{"compound": "PdSn on GaN(0001)", "method": "r²SCAN", "interfacial energy [J m⁻²]": 1.76}
{"compound": "Ir2P(110) [Fm-3m]/MgPd(110) [Pm-3m]", "method": "r2SCAN+rVV10", "work of interfacial separation [J m⁻²]": 3.05, "shortest interfacial contact distance [Å]": 2.50, "V_CPD [eV]": 0.96}